Crystal & Case & Method & z (mid-plane of the sheet = 0) [Å] & Electrons lost by Mn according to Bader charge analysis [e] & Site-projected moment of Mn (Hirshfeld scheme) [μB] & M$_{tot}$ [μB] & Shortest Mn–In distance d$_{min}$ [Å] \\
\hline
one Mn atom on free-standing monolayer InSe with one Se vacancy in the upper face & at its deepest site & r2SCAN+rVV10 & 0.35 & 0.29 & 3.33 & 3 & 2.59 \\